Computed values

| Crystal | Functional | Remark | Largest atomic moment [μB] | Magnetisation [T] | Size of the spin polarisation at Fermi level [%] | Lead of parallel spins over the best other order [meV per magnetic atom] |
|---|---|---|---|---|---|---|
| 2H-niobium(IV) telluride | r²SCAN+rVV10 | the magnetic order is undecided | 0.59 | 0.00 | 0.00 | -1 |